Simulation summary

ωB97X-D3(BJ) run on gas-phase ligand-exchange reaction TiI4 + Al(CH3)2Cl → TiClI3 + Al(CH3)2I finished: r(Ti–I) of the reacting bond in the first reactant = 2.49 Å, BO_Mayer(Ti–I) of the reacting bond in reactant 1 = 1.33, Ti Hirshfeld charge (first reactant) = 0.17 e, separation between the Al and Cl atoms of the second reactant's reacting bond = 2.11 Å, second-reactant Mayer bond order for the Al–Cl bond that undergoes reaction = 1.14, net atomic charge of Al in the second reactant from Hirshfeld analysis = 0.58 e
r²SCAN+rVV10//rev-vdW-DF2 run on MoO(OH)Br2(ads) → MoOBr2(ads) + OH(ads) on Si-terminated t-MoSi2(112) (remark: this method puts whole depositions too far uphill; the surface itself rearranges) finished: ΔrE for separately adsorbed species = -0.79 eV
transition-state theory on optB88-vdW//r²SCAN+rVV10 (no better than guessing on published processes) run on bare Ge(100), with buckled dimers (p(2×2)) versus amorphous Al2O3 with 7.2 OH per nm², initial uptake of SiH2Cl2 with no inhibitor, precursor at 10 Pa (remark: r2SCAN+rVV10 missed its lab check on sticking probabilities; first steps on ideal surfaces, not a film's selectivity; one patch of a glass that a learned potential made; the limits are for a further step that takes 1 s or no time; the slab has a lower form; this approach missed its lab check on selectivity; uptake on Al2O3 may be too high) finished: lower limit on log10 of the uptake rate on the bare Ge surface normalized to that on Al2O3 at 400 °C = -6.2, lower limit on log10 of the uptake rate on the bare Ge surface normalized to that on Al2O3 at 500 °C = -7.2, lower limit on log10 of the uptake rate on the bare Ge surface normalized to that on Al2O3 at 600 °C = -7.8, upper bound of log₁₀ of the uptake rate on bare germanium relative to Al2O3 at 400 °C = -3.7, upper bound of log₁₀ of the uptake rate on bare germanium relative to Al2O3 at 500 °C = -3.5, upper bound of log₁₀ of the uptake rate on bare germanium relative to Al2O3 at 600 °C = -3.2
transition-state theory on HSE06-D3(BJ)//r²SCAN+rVV10 run on amorphous SiO2 with 4.1 OH per nm², reaction BuCCH → C6H9* + H* (by C-H scission, opening one of the surface's Si-O bonds; BuCCH = 1-hexyne), 1.45 nm² cell, gas at 10 Pa (remark: r2SCAN+rVV10 missed its lab check on sticking probabilities; a higher saddle may lie on the way; one patch of a glass that a learned potential made; the slab has a lower form; with estimated vibrations) finished: log10 of the first-order rate constant for reaction of the adsorbed species, in s⁻¹, at 250 °C = -8.2
r²SCAN ΔSCF on HSE06 geometries run on amorphous Al2O3 with an amorphous HfO2 overlayer, Al atom (bonded to 3 O at 1.78 to 1.83 Å and 1 Hf at 3.04 Å; 1.6 Å from the defect's centre; 0.2 Å into the amorphous HfO2 from the interface) at an O vacancy (charge 0; 1.7 Å into the amorphous HfO2 from the interface) in a stack (remark: atoms' shifts narrowly missed their lab check; one small model of the interface; the frozen core made Al's shifts 12% off in test molecules; the band offset between the layers probably has the wrong sign) finished: Al 2p CLS vs. mean BE inside defect-free a-Al2O3 = -0.82 eV
scalar-relativistic r²SCAN run on an isolated pair of neutral He and Tc atoms, lowest electronic state found, positive if the Tc end is positive finished: dipole moment function μ(R) at R = 0.3 Å = 0.51 D, dipole moment function μ(R) at R = 0.35 Å = 0.62 D, dipole moment function μ(R) at R = 0.4 Å = 0.71 D, dipole moment function μ(R) at R = 0.45 Å = 0.81 D, dipole moment function μ(R) at R = 0.5 Å = 0.90 D, dipole moment function μ(R) at R = 0.6 Å = 1.04 D
DFT-PBEsol run on interstitial N at the coincidence interface of tetragonal MoSi2(110) with N-terminated TiN(111), one solute atom per 0.71 nm², matched at 4:9 surface cells, rotated by 0.1°, TiN strained by 0.9% and 0.6% (remark: the same calculation in r2SCAN missed its lab check; an idealized interface, with no sites tried inside the TiN; the fracture surfaces are metastable) finished: ΔW_sep per solute atom (Rice-Wang), solute on the TiN fracture surface, negative for embrittlement = 0.37 eV
B2GP-PLYP-D3(BJ)//ωB97X-D3(BJ) run on gas-phase dissociative electron attachment e⁻ + TaCl3(NEtMe) → TaCl2(NEtMe) + Cl⁻ (remark: not checked against measurements; a ground state's spin is unsure) finished: thermodynamic energy threshold E_thr at 0 K = 1.20 eV
hybrid DFT (HSE06) run on vacant O site in amorphous Ga–Zn oxide (Ga:Zn = 1:1), 162-atom sample no. 7, Fermi level at the conduction band minimum, against ½O2 (remark: a learned potential made the glass; not checked against measurements) finished: formation energy at the most stable site in charge state +2 = 3.28 eV, formation energy at the most stable site in charge state 0 = 3.04 eV
r²SCAN+rVV10 run on metal-ferroelectric-metal stack of (001)-oriented P4mm BaTiO3 and Ag(001) electrodes at zero bias, 16 cation planes thick, ending in TiO2 below and BaO above, fcc Ag strained to fit the film, abrupt single-domain model, polarized toward the top interface, planes counted from the interface that the polarization points away from (remark: not checked against measurements) finished: average atoms-in-molecules (AIM) charge per cation in cation layer 13 = 2.28 e, average atoms-in-molecules (AIM) charge per cation in cation layer 14 = 1.56 e, average atoms-in-molecules (AIM) charge per cation in cation layer 15 = 2.27 e, average atoms-in-molecules (AIM) charge per cation in cation layer 16 = 1.54 e
ωB97M-V//ωB97X-D3(BJ) run on Sb(CF3)Cl2⁺ → CF3⁺ + SbCl2 (gas phase) (remark: not checked against measurements) finished: E_diss at 0 K = 1.31 eV
optB88-vdW//rev-vdW-DF2 run on dmpd adsorbed on Ru(10-15), dmpd: 2,4-dimethylpentadienyl (remark: the same calculation in rev-vdW-DF2 missed its lab check) finished: E_f (vs. CH4(g), H2(g)) = 3.22 eV